{"formula": "Cs₂Rb₅O₂Cl₃", "sg": "I4/mmm", "xc": "r2SCAN+rVV10", "average volume per atom [Å^3/atom]": 33}
{"formula": "LaI₂Cl", "sg": "Cmcm", "xc": "r2SCAN+rVV10", "average volume per atom [Å^3/atom]": 36}
{"formula": "CaSc₅Se₆", "sg": "C2/m", "xc": "r²SCAN", "average volume per atom [Å^3/atom]": 21}
{"formula": "Fr₂TlBr₄", "sg": "I4/mmm", "xc": "r2SCAN+rVV10", "average volume per atom [Å^3/atom]": 42}
{"formula": "Fr₂LiPd₃F₁₂", "sg": "R-3m", "xc": "r²SCAN", "average volume per atom [Å^3/atom]": 16}
{"formula": "K₃NpO₄(OH)₂", "sg": "Pccn", "xc": "r²SCAN", "average volume per atom [Å^3/atom]": 15}
{"formula": "K₂TiMo₃O₁₂", "sg": "R-3m", "xc": "r²SCAN", "average volume per atom [Å^3/atom]": 15}
{"formula": "BaNiIrCu", "sg": "R3m", "xc": "r²SCAN", "average volume per atom [Å^3/atom]": 21}